First-principles data

Within G0W0 with spin-orbit coupling, In3AsSe3 (No. 6) is found to have a calculated VBM–CBM gap of 1.30 eV. Ba2PdC4 (I4/mmm) was studied in r2SCAN, where its calculated VBM–CBM gap equals 0.57 eV. Zn4PS2I (No. 121) was studied in HSE06, where its calculated VBM–CBM gap equals 2.34 eV. Hf7WGa8Ge8 (No. 6) was studied in r2SCAN, where its calculated VBM–CBM gap equals 0.00 eV. Within HSE06, Ga2Mo3O12 (No. 60) is found to have a calculated VBM–CBM gap of 5.43 eV. C17H23 (No. 147) was studied in HSE06, where its calculated VBM–CBM gap equals 3.26 eV. Zn2SnSe4 (No. 82) was studied in HSE06, where its calculated VBM–CBM gap equals 1.77 eV. BaYPd3 (No. 71) was studied in r2SCAN, where its calculated VBM–CBM gap equals 0.00 eV. Within B3LYP, SrCaZr2O6 (No. 148) is found to have a calculated VBM–CBM gap of 6.75 eV. In experiments on BaAg2GeS4 (tetragonal, I-42m), the band gap is 2.12 eV. Within r2SCAN+rVV10, BaAg2GeS4 (No. 152) is found to have a calculated VBM–CBM gap of 1.71 eV. Within HSE06+D3, Ba2CuScO3Te (No. 129) is found to have a calculated VBM–CBM gap of 2.09 eV. Bi2Mo5O18 (No. 5) was studied in HSE06, where its calculated VBM–CBM gap equals 3.36 eV. Ga4Sb3S4 (No. 149) was studied in r2SCAN+D4, where its calculated VBM–CBM gap equals 1.15 eV. Sr3Te2S (P-3m1) (start: r²SCAN) was studied in GW (G0W0@r2SCAN), where its calculated VBM–CBM gap equals 3.25 eV. Within DD-RSH-CAM, P2O3 (No. 4) is found to have a calculated VBM–CBM gap of 2.75 eV. Within r2SCAN, ZrW3O8 (No. 186) is found to have a calculated VBM–CBM gap of 1.25 eV. Cu2InAlTe4 (No. 82) was studied in HSE06, where its calculated VBM–CBM gap equals 1.56 eV. TlCl3 (No. 167) was studied in HSE06, where its calculated VBM–CBM gap equals 1.98 eV. Within QSGW, Ba3Cd2As2S2 (No. 166) is found to have a calculated VBM–CBM gap of 1.78 eV. Within HSE06, K13Ag2P5 (No. 194) is found to have a calculated VBM–CBM gap of 1.09 eV. Within r2SCAN, Ta2Si2N5 (No. 194) is found to have a calculated VBM–CBM gap of 0.00 eV. Within HSE06, GdV3O6 (No. 12) is found to have a calculated VBM–CBM gap of 2.37 eV. Within r2SCAN+rVV10, Hf5Pt2Cu3In3Sn2 (R3m) is found to have a calculated VBM–CBM gap of 0.30 eV. Within HSE06, Li4Cd2Sn2SeS7 (No. 1) is found to have a calculated VBM–CBM gap of 2.81 eV. Within r2SCAN, PdZr8P4Se8 (No. 160) is found to have a calculated VBM–CBM gap of 0.00 eV. Cu2HfS3 (P31c) was studied in r2SCAN, where its calculated VBM–CBM gap equals 0.89 eV. Within HSE06, Y2ZnSe4 (Pnma) is found to have a calculated VBM–CBM gap of 2.75 eV. RaNb2O6 (Fd-3m) was studied in HSE06, where its calculated VBM–CBM gap equals 4.57 eV. Within HSE06, Cs12Br13 (No. 12) is found to have a calculated VBM–CBM gap of 3.12 eV. Within r2SCAN+U, La7Ni8InO16(O2)8 (No. 1) is found to have a calculated VBM–CBM gap of 0.82 eV. TlCO3 (No. 148) was studied in HSE06, where its calculated VBM–CBM gap equals 2.98 eV. Within B3LYP, Cu15CdZnB15S32 (No. 1) is found to have a calculated VBM–CBM gap of 3.34 eV.